First-principles data

Within rev-vdW-DF2//r²SCAN+rVV10, the reaction SiH2Cl2(g) → SiHCl2* + H* (dissociative adsorption) at the two atoms of one dimer (bare Si and bare Si) on clean Si(001)-2×1 with a single Sn atom at the nearest non-bonded equivalent surface site (surface supercell of 2.36 nm²) (remark: r2SCAN+rVV10 missed its lab check on barriers) is found to have an activation barrier (from the adsorbed state) of 0.37 eV, a transition-state energy (relative to the separated reactants) of -0.15 eV, a reverse barrier of 2.00 eV and an overall barrier (largest rise from any state to a later one) of 0.37 eV.

A Zn atom (bonded to 4 O; 2.30 Å from the defect) at an O vacancy holding one H (charge -1; as H on metal; the missing O was bonded to 2 Ga and 1 Zn; nearest metals In at 2.0 Å, In at 2.1 Å, In at 2.4 Å, Ga at 2.8 Å and Ga at 3.5 Å) in amorphous InGaZnO4 was studied in r2SCAN (remark: such values missed their lab check; a learned potential made the glass; it may ionize in a larger cell; metals trap two of the electrons, and in HSE06 such forms are almost never as stable as charge +1), where its quadrupole coupling C_Q of ⁶⁷Zn equals 17.3 MHz and its field-gradient asymmetry η equals 0.72.